Simulation summary

* TiSi (titanium monosilicide), (010)-oriented film, thickness ≈ 10 Å, Zr substituted for the outermost Ti: DFT-LDA work function 3.51 eV